Compound & Space group & Case & lab value & Functional & Remark & Result \\
\hline
BeZn2Se3 & P3m1 & - & - & BEEF-vdW & - & E$_{f}$ -0.70 eV/atom \\
SrIrIn2 & Cmcm & - & - & DFT (LDA) & - & near-Fermi-level density of states (DOS, window half-width ≈ 0.4 eV) 0.463 states/eV per atom \\
intermetallic Mo$_{2}$PtCu & Pmm2 & - & - & EAM (force field) & - & mean atomic volume 15.1 Å³ per atom \\
gold titanium fluoride Au$_{2}$TiF$_{6}$ & P$\bar{3}$1m & - & - & DFT-PBEsol & doubtful & relative permittivity ε$_{r}$ (electronic contribution, averaged over directions) 5.589; n$_{∞}$ (orientational average) 2.364 \\
Ti$_{2}$SiO & R3m & - & - & DFT-r2SCAN & - & lowest zone-center optical phonon frequency (negative if imaginary) 151.9 cm-1 \\
BaSbAsO$_{6}$ & P312 & at 4 GPa & - & DFT-PBEsol & - & computed min. direct gap 3.514 eV \\
copper silver tungsten sulfide CuAgWS$_{4}$ & I222 & - & - & vdW-DF3-opt1 & - & directional harmonic mean hole mass ⟨1/m$_{h}$*⟩⁻¹ 0.965 m_e; maximum zone-centre phonon frequency ω$_{max}$ of the modelled cell 443.6 cm-1 \\
NaAlSe2 & C2/c & +0.8% biaxial strain in the (001) plane & - & HISS & - & computed energy band gap 4.07 eV \\
intermetallic AuAgIn$_{3}$Sn & Pmm2 & at 1.5 GPa & - & GAM & - & mean atomic volume 26.5 Å³ per atom \\
Mg2In3AlO8 & R-3m & - & - & DFT-HSE06 & - & computed min. direct gap 3.785 eV \\
tin zirconium fluoride Sn$_{2}$ZrF$_{8}$ & C2/m & - & - & DFT-HSE06 & doubtful & CBM effective mass 1.18 m_e \\
SiS$_{2}$ & Pna2$_{1}$ & - & - & PET-OMat-S+D3(BJ) (machine-learned potential) & - & relative energy vs. the I$\bar{4}$2d polymorph 22.81 meV atom⁻¹ \\
ordered NaSbS$_{0.5}$TeSe$_{0.5}$ & P1 & - & - & r2SCAN+SOC & - & computed energy band gap 0.54 eV \\
intermetallic CsK$_{2}$Bi & Immm & - & - & DFT-r2SCAN & - & E$_{f}$ -0.53 eV/atom \\
NaZnSO$_{4}$F & C2/c & - & - & DFT-PBEsol & - & lowest zone-center optical phonon frequency (negative if imaginary) 10.18 cm-1 \\
fluorite-type PtSn2 & Fm-3m & - & a = 6.42 Å (fluorite, 298 K) & DFT-r2SCAN & - & unit-cell parameter a 6.484 Å; mass density 10.54 g/cm^3; average nearest-neighbor distance 2.808 Å; d$_{min}$(Pt–first shell) 2.808 Å; maximum first-shell bond length around platinum 2.808 Å \\